PBEsol predicts that tetragonal CdSTe$_{4}$Zn$_{4}$ (I$\bar{4}$, #82) (on the lattice of MgZn4STe4) (remark: doubtful) has an average ε$_{∞}$ of 8.702 and a n$_{avg}$ (long-wavelength limit, mean over directions) of 2.950.